Calculated properties

compound; space group; system; method; remark; result
La12Ir5OsO36; P-1, No. 2; -; DFT-r2SCAN; -; "max. atomic moment 1.11 Bohr magnetons; spontaneous magnetization 0.01 T; min(E_non-FM) − EFM -22 meV per magnetic atom"
Sc10C3O8; R-3m, No. 166; face: (1 0 13); DFT-r2SCAN; -; "Wulff-shape surface energy Σγ_hkl A_hkl/ΣA_hkl 0.61 J/m2; surface area fraction of the dominant form on the equilibrium crystal shape 69 %; flatness of the equilibrium crystal shape 4.66; elongation of the equilibrium crystal habit 1; sphericity of the Wulff shape 0.61; formation energy at a particle size of 5 nm -2.615 eV atom⁻¹"
HfRe(110) surface; Pm-3m, No. 221; -; DFT-PBEsol; -; surface energy 2.79 J/m2
CsY18N18; Cmmm; no spin; r²SCAN+rVV10; -; average volume per atom 16.9 Å3/atom
SrC2-I; -; -; DFT-r2SCAN; -; "stabilisation energy of the self-trapped hole relative to the delocalised hole 0.42 eV; self-trapped hole (STH) level above Ev 1.09 eV"
KRh6B3; P-62m, No. 189; -; DFT-r2SCAN; -; magnetic moment 0.00 Bohr magnetons per atom
Ba5Ge3O(100) surface; P4/ncc, No. 130; -; DFT-r2SCAN; on (100), N next to Ba, H to Ba and Ge; "NH3 dissociation barrier relative to the adsorbed molecule at the r2SCAN level 0.66 eV; ETS(NH3 dissociation, r²SCAN) -0.04 eV"
HgScAlSiO6; C2, No. 5; -; DFT-r2SCAN; -; magnetic moment 0.00 Bohr magnetons per atom
CoNiSi; Pnma, No. 62; -; DFT-r2SCAN; the magnetic order is undecided; "max. atomic moment 1.16 Bohr magnetons; spontaneous magnetization 0.46 T; absolute spin polarisation at the Fermi level 1 %; min(E_non-FM) − EFM 0.0 meV per magnetic atom"
Ti4O3N; Pm-3m, No. 221; -; DFT-r2SCAN; -; formation enthalpy -2.38 eV atom⁻¹
Lu2O2(CO3); C2/c; ion: Cu, by: interstitial, directions: 1; r²SCAN (on a learned potential's structures, which DFT didn't relax again where its forces were small, with any size correction from that potential's own relaxations); here with no correction for the supercell's size; lowest energy barrier for long-range migration of interstitial Cu 2.18 eV
ScVFe2; Fm-3m; -; DFT-r2SCAN; -; formation enthalpy 0.05 eV atom⁻¹
Si2OSe3; P-4n2, No. 118; -; DFT-HSE06; -; calculated band-gap energy 3.10 eV
CaNi4Ga6(11-20) surface; P-6m2, No. 187; treated as non-magnetic; DFT-r2SCAN; -; surface energy 1.24 J/m2
Pd6PtAu2Hg9(313) surface; Cmmm, No. 65; -; DFT-r2SCAN; -; surface energy 0.70 J/m2
RbBaZrNbO6; R-3m, No. 166; -; DFT-r2SCAN; -; "shear modulus μ 107 GPa; Young's modulus of elasticity 265 GPa"